Calculated properties

With rev-vdW-DF2, we obtain for the elementary step C2H6* + * → C2H5* + H* on Ru(10-15) a C-H distance in the transition state (breaking bond) of 1.52 Å, a magnitude of the transition state's imaginary frequency (rigid slab) of 892 cm-1, a net Bader charge on the adsorbate in the transition state of -0.11 e and a zero-point correction to the forward barrier of -0.17 eV.